Relaxed structures from a DFT study of the reaction O-H* + SnMe(NMe2)3 → O-Sn(NMe2)3* + CH4 (first ligand exchange) on α-cristobalite SiO2(101) with 4.9 single silanols per nm²

They can include metastable forms, forms that only their symmetry keeps from distorting, and reference structures, such as a clean host or a free molecule. Many lattices were held, and may come from another functional. Learned potentials proposed many of the starting structures, and made any amorphous part.

A slab (6 C, 33 H, 3 N, 64 O, 32 Si and 1 Sn atoms), relaxed in r2SCAN+rVV10 with the first 40 atoms held:
139
Lattice="12.8567 0 0 -2.0524 12.6918 0 0 0 27.5" pbc="T T F"
H 7.08 2.814 6
H 3.353 5.987 6
H -0.375 9.16 6
H 8.755 12.333 6
H 1.73 0.184 6.474
H 10.859 3.357 6.474
H 7.132 6.53 6.474
H 3.405 9.703 6.474
O 5.86 1.102 7.332
O 2.133 4.275 7.332
O 11.262 7.448 7.332
O 7.535 10.621 7.332
Si 6.589 2.542 7.355
Si 2.862 5.715 7.355
Si -0.866 8.888 7.355
Si 8.264 12.061 7.355
Si 2.254 0.295 7.843
O 9.267 0.518 7.773
Si 11.383 3.467 7.843
O 5.539 3.691 7.773
Si 7.656 6.64 7.843
O 1.812 6.864 7.773
Si 3.929 9.813 7.843
O 10.941 10.037 7.773
O 0 2.816 7.898
O 9.129 5.989 7.898
O 5.402 9.162 7.898
O 1.675 12.335 7.898
Si 5.232 0.017 8.345
O 2.383 1.84 8.29
Si 1.505 3.19 8.345
O 11.512 5.013 8.29
Si 10.634 6.363 8.345
O 7.785 8.186 8.29
Si 6.907 9.536 8.345
O 4.058 11.358 8.29
O 7.806 2.577 8.414
O 4.078 5.75 8.414
O 0.351 8.923 8.414
O 9.481 12.096 8.414
Si 10.775 11.238 8.846
Si 9.109 1.72 8.853
O 10.408 2.679 8.863
Si 5.377 4.889 8.853
O 6.679 5.846 8.866
Si 1.653 8.067 8.856
O 2.956 9.021 8.866
O -0.774 12.188 8.868
O 5.241 0.646 9.838
O 1.522 3.847 9.812
O 10.675 7.007 9.823
O 6.923 10.173 9.826
O 5.179 4.288 10.342
O 10.519 10.656 10.329
O 8.951 1.15 10.357
O 1.474 7.505 10.364
O 0.121 2.142 11.238
O 9.208 5.329 11.206
O 5.471 8.51 11.245
O 1.743 11.663 11.225
Si 4.592 0.384 11.296
Si 0.876 3.578 11.257
Si 9.994 6.745 11.254
Si 6.258 9.928 11.272
O -0.165 4.768 11.602
O 8.966 7.942 11.588
O 5.25 11.136 11.616
O 3.583 1.591 11.673
Si 11.045 10.834 11.846
Si 9.421 1.367 11.894
Si 5.662 4.501 11.873
Si 1.932 7.71 11.906
O -0.347 10.179 11.983
O 7.144 3.905 12.112
O 10.896 0.768 12.17
O 5.776 6.072 12.217
O 3.404 7.106 12.177
O -1.664 12.392 12.249
O 9.534 2.936 12.274
O 2.02 9.267 12.328
Si 1.161 10.644 12.349
O 5.754 0.369 12.425
Si 12.457 1.106 12.381
O 2.053 3.633 12.356
Si 8.683 4.302 12.353
O 11.142 6.754 12.396
Si 4.965 7.457 12.375
O 7.428 9.928 12.39
Si -0.387 5.894 12.744
Si 8.743 9.061 12.739
O 8.356 0.595 12.826
Si 3.34 2.745 12.79
O 0.877 6.901 12.838
O 10.014 10.058 12.828
Si 5.062 12.248 12.786
O 4.638 3.72 12.853
O -0.112 1.776 13.842
O 8.891 5.025 13.808
O 1.249 11.396 13.757
O 5.228 8.085 13.852
H 0.829 1.829 14.091
H 6.15 8.257 14.091
O 2.891 2.151 14.221
H 9.795 4.983 14.152
O -0.721 5.175 14.171
H 8.665 7.387 14.218
O 8.425 8.322 14.159
H -0.367 4.287 14.303
O 4.981 11.593 14.256
H 4.349 10.881 14.507
H 3.397 1.493 14.795
H 1.976 8.551 14.941
H -1.308 11.465 14.891
H -1.274 9.697 15.051
H 3.584 8.017 15.43
H 6.024 0.625 15.45
C -1.283 10.644 15.612
C 2.742 8.651 15.716
Sn 1.611 11.333 15.682
N 3.203 10.045 15.81
H 5.401 2.189 16.011
N 4.009 0.622 16.098
C 5.389 1.107 16.195
H 10.638 10.679 16.186
N -0.153 10.792 16.523
H 2.326 8.281 16.665
H 5.03 9.574 16.705
C 4.158 10.208 16.905
H 4.509 11.241 16.956
H 2.159 0.788 17.105
H 3.14 2.269 17.058
H -0.12 8.727 17.103
H 5.822 0.934 17.19
C 3.176 1.178 17.17
C -0.123 9.744 17.531
H 3.752 9.915 17.886
H 3.572 0.952 18.17
H -1.009 9.825 18.174
H 0.758 9.843 18.173

A slab (6 C, 33 H, 3 N, 64 O, 32 Si and 1 Sn atoms), relaxed in r2SCAN+rVV10 with the first 40 atoms held:
139
Lattice="12.8567 0 0 -2.0524 12.6918 0 0 0 27.5" pbc="T T F"
H 7.08 2.814 6
H 3.353 5.987 6
H -0.375 9.16 6
H 8.755 12.333 6
H 1.73 0.184 6.474
H 10.859 3.357 6.474
H 7.132 6.53 6.474
H 3.405 9.703 6.474
O 5.86 1.102 7.332
O 2.133 4.275 7.332
O 11.262 7.448 7.332
O 7.535 10.621 7.332
Si 6.589 2.542 7.355
Si 2.862 5.715 7.355
Si -0.866 8.888 7.355
Si 8.264 12.061 7.355
Si 2.254 0.295 7.843
O 9.267 0.518 7.773
Si 11.383 3.467 7.843
O 5.539 3.691 7.773
Si 7.656 6.64 7.843
O 1.812 6.864 7.773
Si 3.929 9.813 7.843
O 10.941 10.037 7.773
O 0 2.816 7.898
O 9.129 5.989 7.898
O 5.402 9.162 7.898
O 1.675 12.335 7.898
Si 5.232 0.017 8.345
O 2.383 1.84 8.29
Si 1.505 3.19 8.345
O 11.512 5.013 8.29
Si 10.634 6.363 8.345
O 7.785 8.186 8.29
Si 6.907 9.536 8.345
O 4.058 11.358 8.29
O 7.806 2.577 8.414
O 4.078 5.75 8.414
O 0.351 8.923 8.414
O 9.481 12.096 8.414
Si 10.775 11.238 8.847
Si 9.109 1.721 8.853
O 10.408 2.68 8.864
Si 5.377 4.889 8.853
O 6.68 5.846 8.866
Si 1.652 8.066 8.855
O 2.955 9.021 8.866
O -0.774 12.187 8.868
O 5.244 0.644 9.838
O 1.525 3.85 9.81
O 10.676 7.007 9.823
O 6.923 10.171 9.828
O 5.182 4.288 10.342
O 10.515 10.661 10.332
O 8.949 1.152 10.356
O 1.473 7.499 10.362
O 0.129 2.137 11.229
O 9.207 5.331 11.206
O 1.753 11.662 11.235
Si 4.599 0.384 11.299
Si 0.877 3.575 11.253
Si 9.997 6.745 11.255
O 5.476 8.512 11.256
Si 6.264 9.93 11.278
O -0.168 4.76 11.6
O 8.973 7.944 11.592
O 5.259 11.139 11.627
O 3.588 1.59 11.674
Si 11.047 10.838 11.847
Si 9.426 1.37 11.891
Si 5.667 4.502 11.874
Si 1.933 7.7 11.903
O -0.345 10.178 11.973
O 7.147 3.904 12.115
O 10.9 0.769 12.16
O 5.781 6.073 12.219
O 3.407 7.099 12.173
O 9.542 2.939 12.27
O 2.02 9.257 12.325
Si 1.164 10.634 12.346
O -1.659 12.394 12.255
O 5.76 0.372 12.428
Si 12.461 1.107 12.377
O 2.056 3.635 12.351
Si 8.687 4.303 12.352
O 11.146 6.75 12.398
Si 4.966 7.456 12.38
O 7.439 9.931 12.392
Si -0.386 5.885 12.744
Si 8.753 9.062 12.744
O 8.362 0.605 12.828
Si 3.342 2.749 12.785
O 0.88 6.89 12.839
O 10.027 10.055 12.837
Si 5.069 12.255 12.793
O 4.642 3.721 12.853
O -0.119 1.796 13.831
O 8.896 5.024 13.808
O 1.232 11.367 13.766
O 5.219 8.076 13.861
H 0.817 1.821 14.099
H 9.802 4.984 14.149
H 6.14 8.257 14.101
O 2.893 2.157 14.217
O -0.717 5.161 14.169
H 8.667 7.384 14.217
O 8.435 8.321 14.164
H -0.388 4.259 14.28
O 4.988 11.611 14.265
H 4.366 10.887 14.525
H -0.812 9.903 14.693
H 3.401 1.498 14.78
H 2.059 8.565 14.872
H 6.036 0.656 15.489
H 3.591 8.005 15.54
C 2.751 8.682 15.711
Sn 1.639 11.346 15.675
C -0.896 9.76 15.771
N 3.253 10.064 15.772
H 5.38 2.219 16.015
H -0.591 8.727 16.009
H 10.898 9.862 16.029
N 4.013 0.631 16.108
C 5.383 1.14 16.218
N -0.121 10.764 16.49
H 2.233 8.379 16.634
H 5.032 9.569 16.752
C 4.169 10.229 16.902
H 4.543 11.255 16.943
H 3.097 2.288 17.007
H 2.133 0.801 17.053
C 3.146 1.201 17.144
H 5.805 0.989 17.222
H 3.718 9.97 17.873
C -0.167 10.563 17.928
H 3.518 1.006 18.16
H 0.192 9.569 18.243
H -1.203 10.661 18.281
H 0.428 11.32 18.45

A slab (6 C, 33 H, 3 N, 64 O, 32 Si and 1 Sn atoms), relaxed in r2SCAN+rVV10 with the first 40 atoms held:
139
Lattice="12.8567 0 0 -2.0524 12.6918 0 0 0 27.5" pbc="T T F"
H 7.08 2.814 6
H 3.353 5.987 6
H -0.375 9.16 6
H 8.755 12.333 6
H 1.73 0.184 6.474
H 10.859 3.357 6.474
H 7.132 6.53 6.474
H 3.405 9.703 6.474
O 5.86 1.102 7.332
O 2.133 4.275 7.332
O 11.262 7.448 7.332
O 7.535 10.621 7.332
Si 6.589 2.542 7.355
Si 2.862 5.715 7.355
Si -0.866 8.888 7.355
Si 8.264 12.061 7.355
Si 2.254 0.295 7.843
O 9.267 0.518 7.773
Si 11.383 3.467 7.843
O 5.539 3.691 7.773
Si 7.656 6.64 7.843
O 1.812 6.864 7.773
Si 3.929 9.813 7.843
O 10.941 10.037 7.773
O 0 2.816 7.898
O 9.129 5.989 7.898
O 5.402 9.162 7.898
O 1.675 12.335 7.898
Si 5.232 0.017 8.345
O 2.383 1.84 8.29
Si 1.505 3.19 8.345
O 11.512 5.013 8.29
Si 10.634 6.363 8.345
O 7.785 8.186 8.29
Si 6.907 9.536 8.345
O 4.058 11.358 8.29
O 7.806 2.577 8.414
O 4.078 5.75 8.414
O 0.351 8.923 8.414
O 9.481 12.096 8.414
Si 10.775 11.238 8.848
Si 9.109 1.72 8.853
O 10.408 2.68 8.864
Si 5.377 4.889 8.854
O 6.68 5.846 8.866
Si 1.652 8.067 8.856
O 2.956 9.02 8.866
O -0.774 12.188 8.868
O 5.245 0.65 9.836
O 1.521 3.849 9.811
O 10.674 7.007 9.823
O 6.924 10.171 9.827
O 5.181 4.293 10.345
O 10.515 10.659 10.333
O 8.953 1.15 10.357
O 1.472 7.509 10.366
O 0.127 2.137 11.238
O 9.207 5.329 11.207
O 1.755 11.656 11.213
Si 4.595 0.382 11.293
Si 0.875 3.577 11.255
Si 9.995 6.745 11.255
O 5.485 8.505 11.258
Si 6.267 9.925 11.276
O -0.17 4.763 11.6
O 8.969 7.943 11.591
O 5.254 11.131 11.618
O 3.582 1.585 11.674
Si 11.048 10.832 11.848
Si 9.424 1.367 11.894
Si 5.664 4.501 11.878
Si 1.931 7.708 11.909
O -0.342 10.181 11.972
O 7.146 3.904 12.116
O 10.899 0.769 12.172
O 5.775 6.07 12.233
O 3.405 7.106 12.172
O 9.536 2.935 12.273
O 2.055 3.637 12.348
O 2.02 9.264 12.338
Si 1.166 10.643 12.34
O -1.663 12.388 12.259
O 5.757 0.368 12.421
Si 12.461 1.104 12.383
Si 8.685 4.302 12.355
O 11.144 6.752 12.396
Si 4.964 7.456 12.385
O 7.442 9.939 12.388
Si -0.388 5.889 12.744
Si 8.75 9.062 12.743
O 8.359 0.595 12.826
Si 3.338 2.745 12.786
O 0.88 6.891 12.839
O 10.029 10.049 12.839
Si 5.065 12.248 12.782
O 4.641 3.712 12.853
O 1.247 11.415 13.739
O -0.108 1.779 13.843
O 8.895 5.021 13.811
O 5.211 8.086 13.864
H 0.835 1.832 14.088
H 9.803 4.986 14.148
H 6.134 8.251 14.11
O 2.882 2.154 14.216
O -0.725 5.163 14.167
H 8.668 7.391 14.225
O 8.415 8.322 14.159
H -0.379 4.271 14.289
O 4.98 11.596 14.255
H 4.365 10.866 14.49
H 3.411 1.515 14.797
H -1.244 11.588 14.889
H 1.972 8.536 14.966
H 6.064 0.694 15.386
H 3.558 8.006 15.537
Sn 1.639 11.371 15.651
C 2.71 8.658 15.763
N 3.184 10.048 15.82
H 10.731 10.461 15.923
C -1.353 11.241 15.92
H 5.436 2.251 15.964
N 4.062 0.67 16.065
C 5.438 1.168 16.143
N -0.098 10.698 16.415
H -1.726 12.084 16.527
H 2.25 8.33 16.708
H 5.002 9.588 16.744
C 4.135 10.238 16.915
H 4.497 11.269 16.932
H 2.217 0.827 17.086
H 5.889 0.993 17.13
H 3.206 2.294 17.08
C 3.242 1.201 17.158
C -0.154 10.303 17.808
H -0.91 9.517 17.944
H 3.72 9.985 17.903
H 0.807 9.892 18.135
H 3.64 0.945 18.151
H -0.419 11.132 18.488

A slab (6 C, 33 H, 3 N, 64 O, 32 Si and 1 Sn atoms), relaxed in r2SCAN+rVV10 with the first 40 atoms held:
139
Lattice="12.8567 0 0 -2.0524 12.6918 0 0 0 27.5" pbc="T T F"
H 7.08 2.814 6
H 3.353 5.987 6
H -0.375 9.16 6
H 8.755 12.333 6
H 1.73 0.184 6.474
H 10.859 3.357 6.474
H 7.132 6.53 6.474
H 3.405 9.703 6.474
O 5.86 1.102 7.332
O 2.133 4.275 7.332
O 11.262 7.448 7.332
O 7.535 10.621 7.332
Si 6.589 2.542 7.355
Si 2.862 5.715 7.355
Si -0.866 8.888 7.355
Si 8.264 12.061 7.355
Si 2.254 0.294 7.843
O 9.266 0.518 7.774
Si 11.383 3.467 7.843
O 5.539 3.691 7.774
Si 7.656 6.64 7.843
O 1.812 6.864 7.774
Si 3.929 9.813 7.843
O 10.942 10.037 7.774
O 0 2.816 7.898
O 9.129 5.989 7.898
O 5.402 9.162 7.898
O 1.675 12.335 7.898
Si 5.232 0.017 8.345
O 2.383 1.84 8.29
Si 1.505 3.19 8.345
O 11.512 5.013 8.29
Si 10.634 6.363 8.345
O 7.785 8.186 8.29
Si 6.907 9.536 8.345
O 4.058 11.358 8.29
O 7.806 2.577 8.414
O 4.078 5.75 8.414
O 0.351 8.923 8.414
O 9.48 12.096 8.414
Si 5.38 4.892 8.848
Si 10.774 11.237 8.849
Si 9.109 1.72 8.851
O 10.408 2.679 8.865
O 6.68 5.85 8.866
Si 1.651 8.066 8.856
O 2.956 9.019 8.867
O -0.775 12.187 8.869
O 5.243 0.657 9.829
O 1.544 3.821 9.829
O 10.673 7.007 9.823
O 6.915 10.166 9.832
O 5.204 4.292 10.337
O 10.502 10.657 10.33
O 8.947 1.147 10.353
O 1.462 7.496 10.358
O 0.113 2.125 11.235
O 9.2 5.339 11.214
O 1.775 11.665 11.236
Si 4.592 0.399 11.285
Si 0.886 3.549 11.272
Si 10 6.748 11.258
O 5.483 8.538 11.314
Si 6.283 9.946 11.298
O -0.148 4.749 11.603
O 8.981 7.949 11.604
O 5.289 11.166 11.649
O 3.579 1.604 11.655
Si 11.07 10.821 11.835
Si 9.438 1.372 11.88
Si 5.684 4.52 11.865
Si 1.938 7.691 11.897
O -0.319 10.168 11.904
O 7.155 3.902 12.136
O 3.41 7.069 12.13
O 10.899 0.745 12.152
O 9.563 2.942 12.247
O 5.806 6.089 12.212
O -1.643 12.378 12.242
O 2.044 9.246 12.316
Si 1.178 10.619 12.333
O 5.774 0.437 12.394
Si 12.462 1.078 12.372
O 2.027 3.569 12.416
Si 8.7 4.3 12.357
O 11.154 6.738 12.394
Si 4.954 7.45 12.396
O 7.472 9.961 12.396
Si -0.375 5.879 12.741
O 8.368 0.635 12.838
Si 3.369 2.74 12.799
O 4.637 3.754 12.826
O 0.89 6.881 12.837
Si 8.773 9.072 12.754
O 10.066 10.041 12.844
Si 5.06 12.299 12.781
O -0.136 1.746 13.84
O 8.92 4.988 13.826
O 1.205 11.342 13.762
O 5.132 8.021 13.907
H 9.837 4.973 14.14
H 0.779 1.694 14.158
O -0.719 5.155 14.166
H 6.032 8.246 14.18
O 8.436 8.344 14.174
O 4.875 11.63 14.229
H 6.547 1.97 14.326
O 3.088 2.117 14.261
H -0.352 4.272 14.295
H 8.695 7.418 14.254
H 1.689 10.949 14.559
H 3.83 1.661 14.753
C 6.207 2.236 15.328
H 5.741 3.226 15.26
H 3.65 9.069 15.499
N 5.205 1.272 15.817
H 1.987 8.618 15.893
Sn 3.909 12.027 15.878
H 6.91 11.955 15.942
H 7.081 2.319 15.993
N 2.374 10.674 16.006
C 2.814 9.285 16.168
H 0.402 10.292 16.587
H 0.841 11.998 16.578
C 1.207 10.998 16.825
H 4.212 2.66 17.039
C 6.699 11.942 17.014
C 4.73 1.699 17.141
H 3.113 9.053 17.2
N 5.315 11.57 17.249
H 9.013 0.235 17.434
H 7.364 11.199 17.474
H 4.017 0.979 17.551
H 5.547 1.834 17.866
H 1.4 10.936 17.906
C 4.955 11.529 18.65
H 3.902 11.253 18.772
H 5.554 10.768 19.172
H 5.117 12.487 19.174

A slab (6 C, 33 H, 3 N, 64 O, 32 Si and 1 Sn atoms), relaxed in r2SCAN+rVV10 with the first 40 atoms held:
139
Lattice="12.8567 0 0 -2.0524 12.6918 0 0 0 27.5" pbc="T T F"
H 7.08 2.814 6
H 3.353 5.987 6
H -0.375 9.16 6
H 8.755 12.333 6
H 1.73 0.184 6.474
H 10.859 3.357 6.474
H 7.132 6.53 6.474
H 3.405 9.703 6.474
O 5.86 1.102 7.332
O 2.133 4.275 7.332
O 11.262 7.448 7.332
O 7.535 10.621 7.332
Si 6.589 2.542 7.355
Si 2.862 5.715 7.355
Si -0.866 8.888 7.355
Si 8.264 12.061 7.355
Si 2.254 0.295 7.843
O 9.267 0.518 7.773
Si 11.383 3.467 7.843
O 5.539 3.691 7.773
Si 7.656 6.64 7.843
O 1.812 6.864 7.773
Si 3.929 9.813 7.843
O 10.941 10.037 7.773
O 0 2.816 7.898
O 9.129 5.989 7.898
O 5.402 9.162 7.898
O 1.675 12.335 7.898
Si 5.232 0.017 8.345
O 2.383 1.84 8.29
Si 1.505 3.19 8.345
O 11.512 5.013 8.29
Si 10.634 6.363 8.345
O 7.785 8.186 8.29
Si 6.907 9.536 8.345
O 4.058 11.358 8.29
O 7.806 2.577 8.414
O 4.078 5.75 8.414
O 0.351 8.923 8.414
O 9.481 12.096 8.414
Si 9.1 1.718 8.849
Si 5.382 4.894 8.849
Si 1.653 8.065 8.848
O 10.407 2.669 8.868
O 6.681 5.853 8.865
O 2.953 9.023 8.866
Si 10.78 11.239 8.856
O -0.772 12.192 8.866
O 5.239 0.649 9.832
O 1.512 3.822 9.832
O 10.671 6.996 9.828
O 6.946 10.181 9.822
O 8.838 1.137 10.331
O 1.477 7.462 10.335
O 5.218 4.321 10.351
O 10.593 10.668 10.358
O 9.242 5.302 11.236
O 5.471 8.514 11.211
Si 4.598 0.428 11.295
O 0.088 2.154 11.265
Si 0.862 3.576 11.291
Si 10.013 6.727 11.272
Si 6.27 9.923 11.256
O 1.74 11.715 11.3
O 3.609 1.651 11.648
O -0.145 4.789 11.649
O 8.978 7.925 11.605
O 5.249 11.123 11.598
Si 9.393 1.305 11.841
O 10.859 0.651 11.936
Si 5.71 4.548 11.877
Si 1.957 7.696 11.862
Si 11.067 10.863 11.897
O 7.171 3.921 12.147
O 3.427 7.078 12.137
O -0.319 10.239 12.135
O 9.537 2.863 12.244
O 5.835 6.118 12.245
O 2.081 9.267 12.199
O -1.682 12.418 12.316
O 5.783 0.431 12.398
Si 12.359 1.098 12.358
O 2.046 3.616 12.397
Si 8.733 4.255 12.372
O 11.155 6.749 12.416
Si 4.973 7.476 12.355
O 7.423 9.915 12.393
Si 1.225 10.625 12.388
Si 8.75 9.056 12.742
O 8.375 0.53 12.838
Si 3.385 2.785 12.781
O 4.641 3.812 12.835
Si -0.359 5.922 12.796
O 0.908 6.937 12.826
O 10.016 10.056 12.837
Si 5.038 12.243 12.751
O 12.4 1.799 13.799
O 8.987 4.92 13.842
O 5.195 8.166 13.822
O 1.419 11.197 13.897
H 6.113 8.153 14.135
O 3.206 2.118 14.23
H 9.901 4.866 14.162
O 8.405 8.336 14.167
H 4.972 10.584 14.246
H 2.324 11.413 14.163
O 4.71 11.511 14.17
H 2.84 5.149 14.331
O -0.64 5.291 14.254
H 8.774 7.454 14.301
H 0.033 1.399 14.585
H 0.104 4.829 14.739
H 2.009 6.402 15.246
C 2.48 5.416 15.325
H 0.018 12.253 15.506
N 1.474 4.448 15.798
Sn 2.253 2.522 15.885
H 5.247 2.644 15.932
H -1.618 11.752 15.95
N 0.756 1.129 16.035
H 3.34 5.507 16.006
C -0.806 12.449 16.196
H 12.039 2.389 16.639
H 11.697 0.663 16.725
C 12.47 1.419 16.9
C 5.041 2.611 17.005
H 0.45 5.84 16.986
C 0.967 4.881 17.107
N 3.692 2.129 17.248
H -0.471 12.235 17.222
H 5.225 3.612 17.428
H 5.766 1.922 17.46
H 0.247 4.162 17.505
H 1.767 5.024 17.851
H -0.143 1.405 17.973
C 3.347 2.072 18.653
H 2.326 1.699 18.789
H 4.02 1.376 19.174
H 3.425 3.046 19.167
